Calculated properties

crystal; symmetry; functional; result
BaZn(SO4)2; P-3; r²SCAN; "in-plane (ab) electron effective mass 0.53 m_e; conduction-band effective mass along c 0.54 m_e"
Hf3Zr3AlSb2 (hafnium zirconium aluminum antimonide); P-62m; r²SCAN; "shear modulus 58.2 GPa; elastic modulus (E) 150 GPa; Poisson's ratio 0.29; mass density 9.12 g/cm3; bulk modulus under hydrostatic loading 116 GPa; A_U 0.18"